Simulation summary

Calculations on Fe6InRh5O18 (space group P3) with r²SCAN+U yield a net magnetic moment per magnetic atom with unconstrained spin directions of 0.00 Bohr magnetons.